DFT results

Crystal, Symmetry, System, Theory, Remark, Result
Mg2.25Sn0.75N2, Ia-3, randomly mixed alloy, r²SCAN, "The cell didn't keep the structure that is given, since its atoms moved up to 1.9 Å from their sites and it was strained by 6%, so its values are those of a distorted form", ΔH_mix 85.1 meV/atom; alloy interaction parameter 0.756 eV per shared site; density 4.06 g cm⁻³; excess volume relative to Vegard's law 2.8 %
GaN0.938Sb0.062, P6_3mc, randomly mixed alloy, r²SCAN, -, ΔH_mix 156.6 meV/atom; alloy interaction parameter 5.345 eV per shared site; density 6.18 g cm⁻³; excess volume relative to Vegard's law 0.0 %
Co21Ga0.5Hf1.5B6, Fm-3m, randomly mixed alloy, r²SCAN, -, ΔH_mix -0.2 meV/atom; alloy interaction parameter -0.013 eV per shared site; net spin magnetic moment per atom 0.95 μB/atom; density 9.22 g cm⁻³; excess volume relative to Vegard's law 0.1 %
Zr0.938Co0.062O2, P2_1/c, randomly mixed alloy, r²SCAN, -, ΔH_mix 39.4 meV/atom; alloy interaction parameter 2.018 eV per shared site; net spin magnetic moment per atom 0.02 μB/atom; density 5.75 g cm⁻³; excess volume relative to Vegard's law 0.8 %
W0.25Cr0.75, Im-3m, randomly mixed alloy, r²SCAN, -, ΔH_mix 125.9 meV/atom; alloy interaction parameter 0.671 eV per shared site; net spin magnetic moment per atom 0.00 μB/atom; density 10.38 g cm⁻³; excess volume relative to Vegard's law -0.7 %
CaCu1.5Rh0.5Si2, I4/mmm, randomly mixed alloy, r²SCAN, -, ΔH_mix 25.3 meV/atom; alloy interaction parameter 0.337 eV per shared site; density 4.97 g cm⁻³; excess volume relative to Vegard's law 0.3 %
InLaO3, Ia-3, random alloy, r²SCAN, "The cell didn't keep the structure that is given, since its atoms moved up to 0.9 Å from their sites, so its values are those of a distorted form", ΔH_mix 84.2 meV/atom; alloy interaction parameter 0.842 eV per shared site; density 6.44 g cm⁻³; excess volume relative to Vegard's law -0.3 %
CuAlTe0.75Se1.25, I-42d, random alloy, r2SCAN+rVV10, -, ΔH_mix 20.9 meV/atom; alloy interaction parameter 0.178 eV per shared site; density 5.06 g cm⁻³; excess volume relative to Vegard's law 0.1 %